Within vdW-DF3-opt2, B19 RhMo (space group Pmma, no. 51) ((100) in-plane biaxial strain of +2%, no out-of-plane cell relaxation) is found to have a DOS near E_F (about ±0.2 eV) of 0.873 states/eV per atom and a mean Fermi velocity ⟨v_F⟩ of 4.623 10⁵ m/s.

Within BEEF-vdW, Y2TaN3O (space group Immm) (on the lattice of La2TaN3O) is found to have a calculated minimum direct band gap of 0.609 eV.

Within r2SCAN, Ta4Pt3 (space group P6/mmm) is found to have a DOS near E_F (about ±0.2 eV) of 0.563 states/eV per atom.

Within HSE06, Mn2Pt3Fe2 (space group C2/m, no. 12) (remark: not the ground state) is found to have a mean atomic volume of 14.9 Å³/atom.

CaTa7O9 (space group P4/mmm) (on the lattice of BaTa7O9) was studied in OFR2, where its DOS near E_F (about ±0.4 eV) equals 0.219 states/eV per atom.

Within r2SCAN, NaBrF2 (space group R-3m, no. 166) (external pressure of 5 GPa) is found to have a calculated bandgap of 1.48 eV.

Within r2SCAN, HfZr2Pd4As4 (space group Pm) (+1.5% uniaxial strain along [001]) is found to have a lattice parameter a of 6.607 Å, a b-axis length of 3.890 Å, a lattice parameter c of 7.808 Å, a D_calc of 8.989 g/cm3, an avg. NN distance r_NN of 2.577 Å and a min. Hf–1NN distance of 2.744 Å.

Al4MgY (space group F-43m, no. 216) (same cell size and shape as CaMgAl4) was studied in HSE06, where its DOS near E_F (about ±0.2 eV) equals 0.466 states/eV per atom.

In3BN2As2 (space group Pmm2, no. 25) was studied in HSE06 (remark: doubtful: it includes the strain energy of another functional's geometry), where its formation energy equals 0.33 eV per atom.

Within r2SCAN, AuBe5-type Ni5U ((111) biaxial strain, ε = +4.5%) (remark: without LO-TO splitting) is found to have a highest Γ-point phonon frequency of 387 cm⁻¹.

Within rVV10, VSn4S10 (space group P-3m1) is found to have a D_calc of 4.158 g/cm3, an avg. NN distance r_NN of 2.579 Å, a lattice parameter a of 3.678 Å, a lattice parameter c of 28.85 Å and a mean distance between the sulfur site and the 3 closest atoms of 2.579 Å.

CoIr5 (space group Amm2, no. 38) (parallel spin alignment) was studied in BLYP, where its calculated bandgap equals 0.00 eV.

NiPd3Ti2Ge3 (space group Amm2, no. 38) ((001) biaxial strain, ε = +1.5%) was studied in r2SCAN, where its mean atomic volume equals 15.4 Å³/atom.

Within HSE06+BSE, BaGeTeO6 (space group P-6c2) is found to have an E_b^exc of the direct-exciton ground state of 1.198 eV and a RI at 589 nm (incl. excitons) of 1.880.

Within PBEsol, SnBa5 (space group P4/mmm, no. 123) is found to have a DOS near E_F (about ±0.2 eV) of 1.464 states/eV per atom, an arithmetic mean of the Voigt and Reuss shear moduli of 5.70 GPa, a modulus of elasticity (Hill average) of 14.52 GPa, a c11 of 18.26 GPa, a c12 of 9.11 GPa and a c13 of 8.44 GPa.

Ti3Br2Cl4 (space group P3m1, no. 156) was studied in BEEF-vdW, where its calculated bandgap equals 0.31 eV.